Calculated properties

formula; space group; system; theory; remark; result
W; Im-3m; Ti migration by the vacancy mechanism, on W's site, paired with a vacancy of W; r2SCAN meta-GGA; -; "net atomic charge of Ti from Bader analysis, lowest-energy state 1.28 e; local magnetic moment on Ti in the most stable configuration 0.0 Bohr magnetons; relaxation volume Ω_rel of the lowest-energy state -5.3 Å³; shortest Ti-W distance in the lowest-energy state 2.75 angstrom"
clean (001)-oriented C54 TiSi2 surface; -; "surface Ti atom (bonded to 10 Si; 2.2 Å below the surface's top heavy atom; one of 4 alike)"; r²SCAN on r²SCAN+rVV10 geometries; "the thin slab distorts; the surface is metastable, as it has a lower form"; "Bader charge on Ti in the ground state 1.21 e; Bader charge of Ti with the core hole (hole charge included) 0.81 e"
amorphous HfO2 between TiN(001) electrodes; -; "Ti atom (bonded to 5 N at 2.03 to 2.14 Å; 2.1 Å from the defect's centre; in the electrode's outer plane) at an O vacancy (2.0 Å into the amorphous HfO2 from the electrode's outer plane) in a stack"; r2SCAN meta-GGA; "one small model of the interface; the stack has a lower, rebuilt form"; Bader charge on Ti in the ground state 1.53 e
interstitial Ti in amorphous WN; -; seeded in the largest open-volume sites and relaxed, site-averaged; r2SCAN meta-GGA; a learned potential made the glass; "net atomic charge of Ti from Bader analysis, saddle point of the easiest hop 1.71 e; Bader volume of Ti at the transition state of the easiest hop 8.9 Å³; m_Ti at the transition state (TS) of the lowest-barrier hop 0.0 Bohr magnetons; nearest-neighbor distance of Ti at the saddle point of the lowest-barrier hop 1.95 angstrom"